DFT results

We ran r2SCAN, of the electrons alone, at long wavelengths on K2Sn(BO3)2 in R-3m and found that its birefringence magnitude is 0.120 and its RI is 1.684.

Experiment gives Cu2ZnGeS4 (phase not stated) a refractive index of 2.65 (at 886 nm, at photon energy 1.4 eV). When Cu2ZnGeS4 in Pc is calculated with r2SCAN, of the electrons alone, at long wavelengths, the birefringence magnitude is 0.060 and the RI is 2.790.

We ran r2SCAN, of the electrons alone, at long wavelengths on KLiBeF4 in P63 and found that its birefringence magnitude is 0.004 and its RI is 1.343.

When KI<sub>2</sub>O<sub>5</sub>F in Pc is calculated with r2SCAN, of the electrons alone, at long wavelengths, the birefringence magnitude is 0.219 and the RI is 1.780.

When CdBi<sub>4</sub>Te<sub>7</sub> in P-3m1 is calculated with r2SCAN, of the electrons alone, at long wavelengths, the birefringence magnitude is 0.726 and the RI is 4.704.

When BeNaF<sub>3</sub> in Cc is calculated with r2SCAN, of the electrons alone, at long wavelengths, the birefringence magnitude is 0.007 and the RI is 1.324.

When Cd<sub>2</sub>CaSb<sub>2</sub> in P-3m1 is calculated with r2SCAN, of the electrons alone, at long wavelengths, the birefringence magnitude is 0.151 and the RI is 3.650.

We ran r2SCAN, of the electrons alone, at long wavelengths on K<sub>2</sub>TeSe<sub>2</sub> in Cmc2<sub>1</sub> and found that its birefringence magnitude is 1.295 and its RI is 2.767.

Experiment gives In2S3 (γ, P-3m1) a refractive index of 3.06 (300 K, As-doped). When ε-In<sub>2</sub>S<sub>3</sub> is calculated with r2SCAN, of the electrons alone, at long wavelengths, the birefringence magnitude is 0.020 and the RI is 2.798.

We ran r2SCAN, of the electrons alone on CdIBr in P3m1 and found that its birefringence magnitude is 0.209 and its RI is 2.072.

When AgTlSe in Cmce is calculated with r2SCAN, of the electrons alone, at long wavelengths, the birefringence magnitude is 0.409 and the RI is 3.575.

We ran r2SCAN, of the electrons alone, at long wavelengths on ZnLiNaS<sub>2</sub> in P3m1 and found that its birefringence magnitude is 0.093.

When GaInCdTe<sub>4</sub> in I-4 is calculated with r2SCAN, of the electrons alone, at long wavelengths, the birefringence magnitude is 0.017 and the RI is 2.956.

When Pb2SnF6 in P21/m is calculated with r2SCAN, of the electrons alone, at long wavelengths, the birefringence magnitude is 0.030 and the RI is 1.850.

When TlAuCl4 in C2/c is calculated with r2SCAN, of the electrons alone, at long wavelengths, the birefringence magnitude is 0.158 and the RI is 2.045.

When Li<sub>4</sub>CN<sub>2</sub>F<sub>2</sub> in C2/m is calculated with HSE06, of the electrons alone, at long wavelengths, the birefringence magnitude is 0.240 and the RI is 1.515.